DFT results

crystal	space group	case	method	N(E) within ~0.4 eV of EF [states/eV per atom]
Hf2CSi	Imm2	Sn substituting for Si, 25% Sn	LDA+SOC	0.630